Simulation summary

Be4TeO7 (space group F-43m) | WC | calculated direct gap Eg,dir: 1.377 eV